First-principles data

At the PBEsol level, ordered SrCuSi1.75Ge0.25 (space group Cm) shows a volumetric mass density of 4.832 g/cm³, a mean distance to the closest neighbouring atom of 2.586 Å, a lattice parameter a of 8.567 Å, a cell parameter along the b axis of 8.052 Å, a c-axis lattice parameter of 8.969 Å and a conventional unit-cell parameter β of 103.9 °.

According to HSE06, Ti4Fe3RuAl8 (space group P-43m) has a volumetric mass density of 5.247 g/cm³, a mean distance to the closest neighbouring atom of 2.569 Å, a lattice parameter a of 5.981 Å, an average nearest-neighbor distance around Ru (CN = 8) of 2.623 Å and an average nearest-neighbor distance around Fe (CN = 8) of 2.579 Å.

According to PBEsol, In4AsP3S4 (space group Cm) has a volumetric mass density of 5.143 g/cm³, a mean distance to the closest neighbouring atom of 2.498 Å, a lattice parameter a of 7.842 Å, a cell parameter along the b axis of 7.451 Å, a c-axis lattice parameter of 9.005 Å and a conventional unit-cell parameter β of 112.0 °.

At the HSE06 level, CdBe2Se3 (space group Cc) shows a volumetric mass density of 4.995 g/cm³, a mean distance to the closest neighbouring atom of 2.292 Å, a lattice parameter a of 6.670 Å, a cell parameter along the b axis of 11.67 Å, a c-axis lattice parameter of 6.602 Å and a conventional unit-cell parameter β of 108.1 °.

According to r2SCAN, Mg2Ag3PdAl4 (space group P1) has a volumetric mass density of 5.723 g/cm³, a mean distance to the closest neighbouring atom of 2.652 Å, a lattice parameter a of 5.290 Å, a cell parameter along the b axis of 5.307 Å, a c-axis lattice parameter of 6.947 Å and an average nearest-neighbor distance around Ag (CN = 11) of 2.865 Å.

At the HSE06 level, ordered Cs0.5Rb1.5CaH4 (space group Amm2) shows a volumetric mass density of 2.579 g/cm³, a mean distance to the closest neighbouring atom of 2.480 Å, a lattice parameter a of 6.404 Å, a cell parameter along the b axis of 6.403 Å, a c-axis lattice parameter of 15.00 Å and an average nearest-neighbor distance around Cs (CN = 9) of 3.189 Å.

At the HSE06 level, NaAcPb2Se3S (space group Imm2) shows a volumetric mass density of 6.704 g/cm³, a mean distance to the closest neighbouring atom of 3.033 Å, a lattice parameter a of 6.103 Å, a cell parameter along the b axis of 6.164 Å, a c-axis lattice parameter of 12.29 Å and an average nearest-neighbor distance around S (CN = 6) of 3.048 Å.

According to r2SCAN, Hf2AgAuCu8 (space group P-4m2) has a volumetric mass density of 11.87 g/cm³, a mean distance to the closest neighbouring atom of 2.569 Å, an average nearest-neighbor distance around Au (CN = 16) of 2.889 Å and an average nearest-neighbor distance around Ag (CN = 16) of 2.889 Å.

According to PBEsol, RbK3ZnP2 (space group R3m) has a volumetric mass density of 2.279 g/cm³, a mean distance to the closest neighbouring atom of 2.845 Å, a lattice parameter a of 5.619 Å, a c-axis lattice parameter of 26.39 Å, an average nearest-neighbor distance around K (CN = 9) of 3.583 Å and an average nearest-neighbor distance around Rb (CN = 9) of 3.649 Å.

According to r2SCAN, Al2PSb (space group Pmn21) has a volumetric mass density of 3.488 g/cm³, a mean distance to the closest neighbouring atom of 2.447 Å, a lattice parameter a of 4.099 Å, a cell parameter along the b axis of 7.139 Å, a c-axis lattice parameter of 6.726 Å and an average nearest-neighbor distance around Al (CN = 4) of 2.527 Å.

At the r2SCAN level, GaBP2 (space group Cmmm) shows a volumetric mass density of 3.574 g/cm³, a mean distance to the closest neighbouring atom of 2.080 Å, a lattice parameter a of 8.438 Å, a cell parameter along the b axis of 9.034 Å, a c-axis lattice parameter of 3.474 Å and an average nearest-neighbor distance around Ga (CN = 4) of 2.332 Å.

According to r2SCAN, Ti6Fe3CoZn2 (space group I4mm) (remark: doubtful) has a volumetric mass density of 6.356 g/cm³, a mean distance to the closest neighbouring atom of 2.593 Å, a lattice parameter a of 4.294 Å, a c-axis lattice parameter of 18.26 Å, an average nearest-neighbor distance around Fe (CN = 8) of 2.591 Å and an average nearest-neighbor distance around Co (CN = 8) of 2.597 Å.